Computed values

[PBEsol+DMFT] FeMnNi3 in Cmcm, at 5 GPa: long-time d-shell moment in the paramagnet (maximum over sites) = 3.453 Bohr magnetons, largest instantaneous d-shell magnetic moment = 3.629 Bohr magnetons
[evGW@r2SCAN] rhombohedral La2CdPtO6 in R-3, rhombohedral, uniaxial [1-100] strain of +2.4%, laterally clamped: calculated minimum direct band gap = 3.978 eV